crystal & system & functional & remark & result \\
\hline
In-Ga-Zn oxide (amorphous, 5:1:3 metal atomic ratio) & In atom (bonded to 6 O; 3.31 Å from the defect) at an O vacancy (charge +2; the missing O was bonded to 2 In, 1 Ga and 1 Zn; nearest metals In at 2.3 Å, In at 2.3 Å, Zn at 2.5 Å, Ga at 2.9 Å and In at 3.3 Å) & LAK on r2SCAN geometries & such values missed their lab check, which had only other elements; a learned potential made the glass; the structure isn't a minimum in HSE06; includes a lasting rearrangement of the glass & QCC C_Q for In-115 -155 MHz \\
(2×1)-reconstructed Si$_{0.5}$Ge$_{0.5}$(100) with each dimer atom capped by one Cl & reaction SiH4 → SiH3* + H* (opening one of the surface's Si-Ge bonds), 1.22 nm² cell, gas at 10 Pa & transition-state theory on r2SCAN+rVV10 & this method missed its lab check on sticking probabilities; one random arrangement of the alloy; the product can fall back, so it assumes a further step that takes 1 s; with estimated vibrations & log10 of the net rate per site in s⁻¹ at 150 °C, ignoring competing reactions -20.6; log10 of the net rate per site in s⁻¹ at 250 °C, ignoring competing reactions -16.5; log10 of the net rate per site in s⁻¹ at 350 °C, ignoring competing reactions -15.4; log10 of the net rate per site in s⁻¹ at 450 °C, ignoring competing reactions -14.9 \\